According to mBEEF, Ag substituting for Cd in UCdO4 (R-3m) (1 in 4) (remark: doubtful: it includes the strain energy of another functional's geometry) has a substitution energy of 2.68 eV.

According to SOGGA, Bi incorporated on the Te sublattice (site 2 of 2) in ordered CdSe0.2Te0.8 (I-4m2, no. 119) (1 out of 12) (remark: doubtful: it includes the strain energy of another functional's geometry) has a substitution energy of 1.94 eV.

At the mBEEF level, La incorporated on the Sc sublattice (site 1 of 2) in SnInSc4C2 (P-6m2, no. 187) (1 out of 16) (remark: doubtful: it includes the strain energy of another functional's geometry) shows a substitution energy of 1.59 eV.

According to rVV10, F substituting for O in NiC4N2H8O4 (C2/m) (1 in 8) (remark: doubtful: the cell isn't fully relaxed) has a substitution energy of 1.31 eV.

At the SevenNet-l3i5 (machine-learned potential) level, Ru incorporated on the Fe sublattice in Co2FeW (P4/mmm, no. 123) (1 out of 8) shows a substitution energy of 0.22 eV.

According to DFT-HSE06, Ga incorporated on the vanadium sublattice in zircon-type BVO (1 out of 6) (remark: doubtful: it includes the strain energy of another functional's geometry) has a substitution energy of 7.27 eV.

According to DFT-PBEsol, Hf incorporated on the vanadium sublattice in L12 Co3V (1 out of 8) has a substitution energy of 0.15 eV.

According to DFT-r2SCAN, Co incorporated on the Fe sublattice in NiPt2Fe (P4/mmm, no. 123) (1 out of 8) has a substitution energy of 0.56 eV.

According to r2SCAN+D3(BJ)-ATM, Si incorporated on the O sublattice (site 3 of 3) in Ta4SrO11 (P6_322, no. 182) (1 out of 22) has a substitution energy of 8.47 eV.

At the DFT-r2SCAN level, Au incorporated on the Ag sublattice in AgMo7 (C2/m, no. 12) (1 out of 4) shows a substitution energy of -0.76 eV.

At the DFT-PBEsol level, Sb incorporated on the Si sublattice (site 2 of 2) in LuSi2NbO8 (I-4, no. 82) (1 out of 8) (remark: doubtful) shows a substitution energy of 6.34 eV.

According to PET-OMat-S (machine-learned potential), As incorporated on the Si sublattice (site 2 of 2) in AgCa2Si3 (Fmmm, no. 69) (1 out of 12) has a substitution energy of -0.07 eV.